single Cu atom inserted into an amorphous SiN:H network with 20 at.% H, charge q = +1, average of all cells by r2SCAN meta-GGA (remark: not checked against measurements; the glass is a bond-switching model; the guest binds to a flaw of the glass in some cells) → barrier to migrate 10 Å from its lowest site 1.44 eV
interstitial Li in amorphous MgSiO3, charge q = +1, average of all cells by DD-PBE0 on r2SCAN geometries (remark: not checked against measurements; a learned potential made the glass) → barrier to migrate 10 Å from its lowest site 1.51 eV
an extra In atom in amorphous SiO2 with one OH group to six Si, charge +1, mean over cells by DD-PBE0 on r2SCAN geometries (remark: not checked against measurements; the glass is a bond-switching model) → barrier to migrate 10 Å from its lowest site 1.08 eV
additional Co atom in carbon-doped oxide (SiCOH) with one methyl per Si atom, charge q = +1, average of all cells by r2SCAN+rVV10 on r2SCAN geometries (remark: not checked against measurements; the glass is a bond-switching model; a saddle is unconfirmed) → barrier to migrate 10 Å from its lowest site 0.92 eV
interstitial Na in amorphous Si4O5N2, charge q = +1, average of all cells by DD-PBE0 on r2SCAN geometries (remark: not checked against measurements; a learned potential made the glass) → barrier to migrate 10 Å from its lowest site 0.87 eV
interstitial Na in amorphous Nb2O5, charge q = +1, average of all cells by r2SCAN meta-GGA (remark: not checked against measurements; a learned potential made the glass) → barrier to migrate 10 Å from its lowest site 1.39 eV
extra Na atom in OSG (SiCOH) in which one quarter of the bridges are CH2, charge q = 0, average of all cells by PBEsol on r2SCAN geometries (remark: not checked against measurements; the glass is a bond-switching model; charge or spin leaves the guest in some cells) → barrier to migrate 10 Å from its lowest site 0.57 eV
interstitial Mg in amorphous MgAl2O4, charge q = +2, average of all cells by DD-PBE0 on r2SCAN geometries (remark: not checked against measurements; a learned potential made the glass) → barrier to migrate 10 Å from its lowest site 1.92 eV
single Ca interstitial in amorphous sp² BN, charge q = 0, average of all cells by HSE06 on r2SCAN geometries (remark: not checked against measurements; the glass is a bond-switching model; the guest binds to a flaw of the glass in some cells; a lower path may be missing) → barrier to migrate 10 Å from its lowest site 3.09 eV
interstitial Rh in amorphous Si3N4, charge q = +1, average of all cells by DD-PBE0 on r2SCAN geometries (remark: not checked against measurements; a learned potential made the glass; the guest binds to a flaw of the glass in some cells; an electronic state is unsure; a lower path may be missing) → barrier to migrate 10 Å from its lowest site 3.79 eV
interstitial Mg in amorphous AlN, charge q = +2, average of all cells by PBEsol on r2SCAN geometries (remark: not checked against measurements; a learned potential made the glass) → barrier to migrate 10 Å from its lowest site 2.64 eV
single Cs atom inserted into an amorphous SiN:H network with 20 at.% H, charge q = +1, average of all cells by PBEsol on r2SCAN geometries (remark: not checked against measurements; the glass is a bond-switching model; the guest binds to a flaw of the glass in some cells) → barrier to migrate 10 Å from its lowest site 4.43 eV
extra Cu atom in OSG (SiCOH) in which one quarter of the bridges are CH2, charge q = 0, average of all cells by DD-PBE0 on r2SCAN geometries (remark: not checked against measurements; the glass is a bond-switching model; a saddle is unconfirmed) → barrier to migrate 10 Å from its lowest site 0.95 eV
interstitial Li in amorphous Zr2Al2O7, charge q = +1, average of all cells by DD-PBE0 on r2SCAN geometries (remark: not checked against measurements; a learned potential made the glass) → barrier to migrate 10 Å from its lowest site 2.08 eV
borosilicate glass with four B for every 15 Si, containing one interstitial Co atom, charge q = +1, average of all cells by r2SCAN meta-GGA (remark: not checked against measurements; the glass is a bond-switching model) → barrier to migrate 10 Å from its lowest site 0.76 eV
isolated Cu atom dissolved in low-density a-SiO2, charge q = 0, average of all cells by DD-PBE0 on r2SCAN geometries (remark: not checked against measurements; the glass is a bond-switching model) → barrier to migrate 10 Å from its lowest site 0.28 eV
interstitial Zn in amorphous Si3N4, charge q = 0, average of all cells by HSE06 on r2SCAN geometries (remark: not checked against measurements; a learned potential made the glass; the guest binds to a flaw of the glass in some cells; a lower path may be missing) → barrier to migrate 10 Å from its lowest site 3.54 eV
extra molybdenum atom in phosphosilicate glass with a 1:8 P-to-Si ratio, charge q = 0, average of all cells by r2SCAN+rVV10 on r2SCAN geometries (remark: not checked against measurements; the glass is a bond-switching model; a lower path may be missing; an electronic state is unsure; a saddle is unconfirmed) → barrier to migrate 10 Å from its lowest site 3.89 eV
interstitial Li in amorphous Sc2O3, charge q = +1, average of all cells by PBEsol on r2SCAN geometries (remark: not checked against measurements; a learned potential made the glass) → barrier to migrate 10 Å from its lowest site 1.18 eV
interstitial Ni in amorphous SiO2, charge q = 0, average of all cells by PBEsol on r2SCAN geometries (remark: not checked against measurements; a learned potential made the glass; an electronic state is unsure) → barrier to migrate 10 Å from its lowest site 1.26 eV
extra gallium atom in a bond-switched, ordinary-density glassy SiO2 model, charge q = +1, average of all cells by PBEsol on r2SCAN geometries (remark: not checked against measurements; the glass is a bond-switching model) → barrier to migrate 10 Å from its lowest site 0.55 eV
an extra Na atom in amorphous Ga2O3, charge +1, mean over cells by PBEsol on r2SCAN geometries (remark: not checked against measurements; a learned potential made the glass) → barrier to migrate 10 Å from its lowest site 2.41 eV
interstitial Ge in amorphous Al2O3, charge q = +2, average of all cells by PBEsol on r2SCAN geometries (remark: not checked against measurements; a learned potential made the glass; a lower path may be missing; a saddle is unconfirmed) → barrier to migrate 10 Å from its lowest site 3.54 eV
extra Bi atom in OSG (SiCOH) in which one quarter of the bridges are CH2, charge q = 0, average of all cells by PBEsol on r2SCAN geometries (remark: not checked against measurements; the glass is a bond-switching model; charge or spin leaves the guest in some cells; a saddle is unconfirmed) → barrier to migrate 10 Å from its lowest site 1.47 eV
interstitial Li in amorphous Nb2O5, charge q = +1, average of all cells by r2SCAN meta-GGA (remark: not checked against measurements; a learned potential made the glass) → barrier to migrate 10 Å from its lowest site 0.84 eV
interstitial Rh in amorphous HfO2, charge q = +1, average of all cells by r2SCAN meta-GGA (remark: not checked against measurements; a learned potential made the glass; an electronic state is unsure; a lower path may be missing) → barrier to migrate 10 Å from its lowest site 3.31 eV
an extra Ru atom in amorphous ZrO2, charge +2, mean over cells by DD-PBE0 on r2SCAN geometries (remark: not checked against measurements; a learned potential made the glass; an electronic state is unsure; a lower path may be missing) → barrier to migrate 10 Å from its lowest site 3.79 eV
an extra Ru atom in borophosphosilicate glass with three B and two P to 14 Si, charge +1, mean over cells by DD-PBE0 on r2SCAN geometries (remark: not checked against measurements; the glass is a bond-switching model) → barrier to migrate 10 Å from its lowest site 1.51 eV
interstitial Na in amorphous WO3, charge q = +1, average of all cells by DD-PBE0 on r2SCAN geometries (remark: not checked against measurements; a learned potential made the glass) → barrier to migrate 10 Å from its lowest site 0.69 eV
borosilicate glass with four B for every 15 Si, containing one interstitial Al atom, charge q = 0, average of all cells by r2SCAN+rVV10 on r2SCAN geometries (remark: not checked against measurements; the glass is a bond-switching model; a lower path may be missing) → barrier to migrate 10 Å from its lowest site 2.21 eV
indium interstitial in amorphous SiBCN with 8% hydrogen, charge q = +1, average of all cells by HSE06 on r2SCAN geometries (remark: not checked against measurements; the glass is a bond-switching model; the guest binds to a flaw of the glass in some cells) → barrier to migrate 10 Å from its lowest site 1.78 eV
interstitial Co in amorphous Al2O3, charge q = +2, average of all cells by PBEsol on r2SCAN geometries (remark: not checked against measurements; a learned potential made the glass; an electronic state is unsure) → barrier to migrate 10 Å from its lowest site 2.48 eV